Simulation summary

crystal	space group	system	functional	remark	result
Sc$_2$S$_2$Se(100) surface	Immm	3.7 Å thick	DFT-r2SCAN	-	surface energy 0.78 J m-2
CoRh$_8$(110) surface	I4/mmm	11.3 Å thick	DFT-PBEsol	not the ground state	surface energy 2.76 J m-2
ScSbSeTe$_2$	-	freestanding sheet	DFT-r2SCAN	-	CBM depth below vacuum 4.22 eV
SnCd$_3$Se$_4$(100) surface	I-42m	9.4 Å thick	HISS	-	computed band gap 0.67 eV